Simulation summary

Mg$_3$Ru$_2$PdSn$_3$ (P$\bar{6}$2m) was studied in DFT-r2SCAN, where its reflectance at 450 nm equals 42 %, its reflectance at 550 nm equals 41 %, its reflectance at 633 nm equals 47 % and its reflectance at 650 nm equals 48 %.